{"formula": "V2Te2O9", "sg": "P21/c", "case": "H in an interstitial position", "xc": "r²SCAN with HSE06 band edges", "donor level (0/+) above Ev [eV]": 2.10, "donor level (0/+) below Ec [eV]": 1.13}
{"formula": "CdZnS2", "sg": "P-4m2", "case": "In incorporated on the Cd sublattice", "xc": "HSE06", "donor level (0/+) above Ev [eV]": 2.51, "donor level (0/+) below Ec [eV]": 0.03}
{"formula": "InSiSe3", "sg": "P-31m", "case": "N incorporated on the Se sublattice", "xc": "r²SCAN+rVV10 with HSE06 band edges", "transition level (-/+) above Ev [eV]": 1.04, "transition level (-/+) below Ec [eV]": 0.60}
{"formula": "Mg2SiO4", "sg": "Cmc21", "case": "P incorporated on the Si sublattice", "xc": "HSE06", "transition level (-/+) above Ev [eV]": 4.64, "transition level (-/+) below Ec [eV]": 2.11}
{"formula": "Al7BN8", "sg": "Cm", "case": "Mg in an interstitial position", "xc": "r²SCAN with HSE06 band edges", "double donor level (+/2+) above Ev [eV]": 2.93, "double donor level (+/2+) below Ec [eV]": 2.15}
{"formula": "K2AlF5·H2O", "sg": "Cmcm", "case": "Si incorporated on the Al sublattice", "xc": "HSE06", "transition level (-/+) above Ev [eV]": 6.93, "transition level (-/+) below Ec [eV]": 1.42}
{"formula": "pucherite (BiVO4)", "case": "Bi self-interstitial", "xc": "HSE06", "transition level (3+/5+) above Ev [eV]": 0.99, "transition level (3+/5+) below Ec [eV]": 2.74, "transition level (0/3+) above Ev [eV]": 2.66, "transition level (0/3+) below Ec [eV]": 1.08}
{"formula": "MgCd2ZnO4", "sg": "Imma", "case": "Al incorporated on the Mg sublattice", "xc": "DD-RSH-CAM", "remark": "further charges may be stable", "donor level (0/+) above Ev [eV]": 2.90, "donor level (0/+) below Ec [eV]": 0.00}
{"formula": "Hf2N2S", "sg": "Immm", "case": "N vacancy defect", "xc": "HSE06", "triple donor level (2+/3+) above Ev [eV]": 0.96, "triple donor level (2+/3+) below Ec [eV]": 2.25, "double donor level (+/2+) above Ev [eV]": 1.26, "double donor level (+/2+) below Ec [eV]": 1.95, "donor level (0/+) above Ev [eV]": 2.86, "donor level (0/+) below Ec [eV]": 0.35}
{"formula": "Y(SeO3)F", "sg": "P21/m", "case": "Cr incorporated on the Y sublattice", "xc": "r²SCAN with HSE06 band edges", "double acceptor level (2-/-) above Ev [eV]": 4.43, "double acceptor level (2-/-) below Ec [eV]": 1.07}
{"formula": "perovskite LaInO3", "case": "F incorporated on the O sublattice, multiplicity 4, Wyckoff letter c, fractional position 0.46, 0.25, 0.61", "xc": "r²SCAN with HSE06 band edges", "donor level (0/+) above Ev [eV]": 4.29, "donor level (0/+) below Ec [eV]": 0.01}
{"formula": "Bi3GaS6", "sg": "Cmc21", "case": "interstitial S", "xc": "r²SCAN+rVV10 with HSE06 band edges", "remark": "further charges may be stable", "transition level (2+/4+) above Ev [eV]": 0.76, "transition level (2+/4+) below Ec [eV]": 1.38, "transition level (0/2+) above Ev [eV]": 1.10, "transition level (0/2+) below Ec [eV]": 1.05, "transition level (2-/0) above Ev [eV]": 1.55, "transition level (2-/0) below Ec [eV]": 0.59}